Simulation summary

Within HSE, Mg$_{5}$Zn intermetallic in P4/mmm, No. 123 is found to have a calculated VBM–CBM gap of 0.00 eV.

Within HSE, a (110) film of Rb3Bi (about 10 Å thick, with Na for the outermost Rb) is found to have a calculated VBM–CBM gap of 0.00 eV.

The (11$\bar{2}$0) surface plane of GaIn$_{3}$PAs$_{3}$ in P3m1, No. 156 (4.2 Å thick film) was studied in HISS, where its calculated VBM–CBM gap equals 2.70 eV.

Within HSEsol, Ta4Mn6NiAu in P-3m1 is found to have a calculated VBM–CBM gap of 0.00 eV.

Within GGA-PBEsol, HgMg$_{3}$Se$_{2}$Te$_{2}$ in Amm2, No. 38 is found to have a calculated VBM–CBM gap of 0.82 eV.

Within HSE, the (110) surface of Y5CuIn4 in P4/mmm (9.9 Å film) is found to have a calculated VBM–CBM gap of 0.00 eV.

The (110) surface of Au2GaSb in I-42d (8.0 Å film) was studied in HSE, where its calculated VBM–CBM gap equals 0.00 eV.

The (110) surface plane of strontium aluminum germanide Sr$_{3}$Al$_{2}$Ge$_{4}$ in C2/m, No. 12 (3.9 Å thick film) was studied in HSE, where its calculated VBM–CBM gap equals 0.57 eV.

The (11$\bar{2}$0) surface plane of MgYbGa$_{4}$ intermetallic in P$\bar{6}$m2, No. 187 (10.9 Å thick film) was studied in r2SCAN+SOC, where its calculated VBM–CBM gap equals 0.00 eV.

Co2IrCu3Al3 in Fmm2 was studied in GGA-PBEsol, where its calculated VBM–CBM gap equals 0.00 eV.

PdTl$_{2}$ClBr$_{3}$ in Amm2, No. 38 was studied in HISS, where its calculated VBM–CBM gap equals 2.52 eV.

Within HSE, the (100) surface of Sc3Pt2Al in Immm (3.5 Å film) is found to have a calculated VBM–CBM gap of 0.00 eV.

A 2D sheet of scandium hafnium telluride ScHf$_{3}$Te$_{8}$ in C2/m, No. 12 (1L) was studied in HSE06+D3(BJ), where its calculated VBM–CBM gap equals 0.00 eV.

The (11$\bar{2}$0) surface plane of α-gallium(III) oxide (10.0 Å thick film) was studied in HISS, where its calculated VBM–CBM gap equals 4.34 eV. When bulk Ga2O3 (α, corundum, R-3c) is measured, the band gap is 5.1 eV.

Within HSE, the (11$\bar{2}$0) surface plane of tin phosphide Sn$_{3}$P$_{4}$ in R$\bar{3}$m, No. 166 (8.2 Å thick film) is found to have a calculated VBM–CBM gap of 0.27 eV.

the radium calcium tungsten oxide Ra$_{2}$CaWO$_{6}$ in Fm$\bar{3}$m, No. 225 was studied in HSE, where its calculated VBM–CBM gap equals 4.23 eV.

Within r²SCAN, Sc3Pd2AlGa3 in P-6 is found to have a calculated VBM–CBM gap of 0.00 eV.

Within HSEsol, the (110) surface plane of chalcopyrite zinc germanium nitride (9.6 Å thick film) is found to have a calculated VBM–CBM gap of 2.65 eV. Experiment gives bulk ZnGeN2 (Pna21) a band gap of 3.3 eV (approximate value).

Within HSEsol, the (010) surface of Hg3Zn2Se2Te3 in Cm (4.3 Å film) is found to have a calculated VBM–CBM gap of 2.36 eV.

Within HSE, the (001) surface plane of MgSi$_{2}$O$_{5}$ in Cmcm, No. 63 (14.4 Å thick film) is found to have a calculated VBM–CBM gap of 5.26 eV.

Within HSE, the (11$\bar{2}$0) surface plane of gold indium antimonide AuInSb in P3m1, No. 156 (12.2 Å thick film) is found to have a calculated VBM–CBM gap of 0.00 eV.

A 2D sheet of HfSeTe in Pm, No. 6 (2-layer slab) was studied in HSE06+D3(BJ) (remark: doubtful), where its calculated VBM–CBM gap equals 0.36 eV.

Within HSE, the (110) surface plane of Mg$_{4}$ZrZn$_{5}$ intermetallic in P4/mmm, No. 123 (6.8 Å thick film) is found to have a calculated VBM–CBM gap of 0.00 eV.

Within HSE, the scandium indium aluminum nitride ScInAl$_{2}$N$_{4}$ in C2/m, No. 12 is found to have a calculated VBM–CBM gap of 3.20 eV.